| Compound | Functional | Remark | Result |
|---|---|---|---|
| volume diffusion of Cu in fcc Au | RPBE | the same calculation in r2SCAN missed its lab check | activation energy including any defect formation 0.79 eV |
| H migration along the Σ9 (221)[1-10] symmetrical tilt grain boundary in fcc Rh | r²SCAN | this method missed its lab check | activation energy including any defect formation (along [1-10]) 0.11 eV; activation energy including any defect formation (along [11-4]) 0.55 eV; activation energy in the easiest direction minus the bulk's -0.27 eV; activation energy in the easiest direction minus the bulk's, plus the segregation energy -0.61 eV |